orthorhombic Ti₃NTe [Cmcm, No. 63], Bi(Ti) (site 2 of 2), substitution level 1/18 / HSE06 / density of states within about 0.4 eV of the Fermi energy 0.421 states/eV per atom
triclinic Ta₄PtSnS₁₂ [P1̄, No. 2] / r2SCAN+D3(BJ) / density of states within about 0.4 eV of the Fermi energy 0.196 states/eV per atom / ΔH_mix relative to PtTa₂S₆ (C2/m) and SnTa₂S₆ (C2/m) 15.46 meV atom⁻¹
trigonal Cu₄NiCo₇ [P3m1, No. 156], Pd(Co) (site 4 of 7), dopant: Pd, 4.76% / r2SCAN+rVV10 / density of states within about 0.4 eV of the Fermi energy 0.663 states/eV per atom / spin polarization near the Fermi level -52.75 % / net magnetic moment of the simulation cell (spin only) 36.29 μB / maximum site-projected spin moment 1.882 μB
orthorhombic WP₂ (tungsten diphosphide) [Cmc2₁, No. 36], Au(W), substitution level 1/12 / HSE06 / density of states within about 0.4 eV of the Fermi energy 0.129 states/eV per atom
cubic Cr₄CoCuS₈ [F4̄3m, No. 216], neutral Hᵢ, 28-site supercell / HSE06 / density of states within about 0.4 eV of the Fermi energy 0.191 states/eV per atom / spin polarization near the Fermi level 80.44 % / net magnetic moment of the simulation cell (spin only) 27 μB / maximum site-projected spin moment 2.987 μB
monoclinic Ge₅Si₂C [Pm, No. 6], neutral Va(C), 32-site supercell / LDA / density of states within about 0.4 eV of the Fermi energy 0.193 states/eV per atom
TiMoC2 [R3m], Si substituting for C (site 2 of 2), 12.5% Si / r2SCAN / density of states within about 0.4 eV of the Fermi energy 0.161 states/eV per atom
monoclinic Cu₃Ni₂Y₂ [C2/m, No. 12], neutral Cu(Ni), 28-site supercell / HSE06 / density of states within about 0.4 eV of the Fermi energy 0.423 states/eV per atom
orthorhombic Sn₄Cu₃MgCa₂ [C222, No. 21] / optB88-vdW / density of states within about 0.4 eV of the Fermi energy 0.364 states/eV per atom
trigonal Nb₃TiC₂P₂ [P3m1, No. 156], Bi(P) (next to 3 Nb and 3 Ti), substitution level 1/8 / HSEsol / density of states within about 0.4 eV of the Fermi energy 0.230 states/eV per atom
Fe3Ge [Fm-3m], Mn substituting for Ge, 1 in 8 / optB88-vdW / density of states within about 0.4 eV of the Fermi energy 0.989 states/eV per atom / spin polarization near the Fermi level -7.45 % / net magnetic moment of the simulation cell (spin only) 46.75 μB / maximum site-projected spin moment 2.498 μB
orthorhombic Ag₅Pt₂Ni [Cmmm, No. 65] / HSE06 / density of states within about 0.4 eV of the Fermi energy 0.247 states/eV per atom / spin polarization near the Fermi level -5.99 % / Hill-averaged shear modulus G_H 32.95 GPa / Hill-averaged Young's modulus 90.99 GPa / maximum site-projected spin moment 1.006 μB / isotropic Poisson ratio (VRH) 0.381
Ta3Co2Cu [P4/mmm] / HSE06 / density of states within about 0.4 eV of the Fermi energy 0.705 states/eV per atom
monoclinic Zr₅YN₆ [C2/m, No. 12] / r2SCAN+SOC / density of states within about 0.4 eV of the Fermi energy 0.286 states/eV per atom
orthorhombic Ni₃Pd₂GeSi₃ [Amm2, No. 38] / vdW-DF2 / density of states within about 0.4 eV of the Fermi energy 0.405 states/eV per atom
tetragonal Ti₂Zr₅N₇ [I4/mmm, No. 139], Nb(Ti), dopant: Nb, 25% / HSE06 / density of states within about 0.4 eV of the Fermi energy 0.322 states/eV per atom
tetragonal RhCaN [P4/mmm, No. 123] / PBEsol / density of states within about 0.4 eV of the Fermi energy 0.412 states/eV per atom
tetragonal Ti₂ZrHfN₄ [P4mm, No. 99] / HSE12 / density of states within about 0.4 eV of the Fermi energy 0.298 states/eV per atom
Heusler InCu₂Ti [Fm3̄m, No. 225] / r2SCAN / density of states within about 0.4 eV of the Fermi energy 0.471 states/eV per atom
tetragonal Ga₄V₂Sc [I4/mmm, No. 139], neutral Sc(V), 28-site supercell / PBEsol / density of states within about 0.4 eV of the Fermi energy 0.589 states/eV per atom / spin polarization near the Fermi level -2.38 % / net magnetic moment of the simulation cell (spin only) 0.634 μB / maximum site-projected spin moment 0.337 μB
MnWN2 [P63/mmc] / HSE06 / density of states within about 0.4 eV of the Fermi energy 0.106 states/eV per atom / spin polarization near the Fermi level 14.91 % / maximum site-projected spin moment 4.104 μB
tetragonal AgMgCa₄ [P4/mmm, No. 123], neutral Agᵢ, 24-site supercell / PBEsol / density of states within about 0.4 eV of the Fermi energy 0.856 states/eV per atom
cubic Ni₄ScMg [F4̄3m, No. 216] / MS0 / density of states within about 0.4 eV of the Fermi energy 0.724 states/eV per atom
UPd2Al3 [P6/mmm], neutral Pd-on-U antisite, 36-atom cell / r2SCAN (remark: not the ground state) / density of states within about 0.4 eV of the Fermi energy 0.606 states/eV per atom / spin polarization near the Fermi level 32.93 % / net magnetic moment of the simulation cell (spin only) 13.19 μB / maximum site-projected spin moment 2.507 μB
monoclinic Ge₃Bi₂S₆ [Cm, No. 8], As(S) (site 3 of 6), substitution level 1/18 / rVV10 / density of states within about 0.4 eV of the Fermi energy 0.167 states/eV per atom
cubic PdRhV₆ [Pm3̄, No. 200], neutral Cᵢ, 32-site supercell / LDA / density of states within about 0.4 eV of the Fermi energy 1.138 states/eV per atom
tetragonal Ta₂NbZrGe₂ [P4mm, No. 99] / GAM / density of states within about 0.4 eV of the Fermi energy 0.487 states/eV per atom
Y6Ge2Se3S [P-1], neutral Y vacancy (next to 1 Ge, 2 S and 3 Se), 36-atom cell / PBEsol / density of states within about 0.4 eV of the Fermi energy 0.249 states/eV per atom
trigonal Pt₅S₃Se₅Te₂ [P3m1, No. 156], Bi(Se) (site 5 of 5), dopant: Bi, 5% / HSE06+D3(BJ) (remark: doubtful: it relaxed to a cell whose proportions differ from the given one's by over 8%) / density of states within about 0.4 eV of the Fermi energy 0.180 states/eV per atom
tetragonal Co₃MnTi₄ [P4/mmm, No. 123] / PBEsol / density of states within about 0.4 eV of the Fermi energy 0.941 states/eV per atom
CaCu2Sb2O4Se2 [P-1] / LDA / density of states within about 0.4 eV of the Fermi energy 0.374 states/eV per atom
rhombohedral Zn₃RuCa₂ [R3̄m, No. 166], neutral Ca(Ru), 24-site supercell / HISS / density of states within about 0.4 eV of the Fermi energy 0.413 states/eV per atom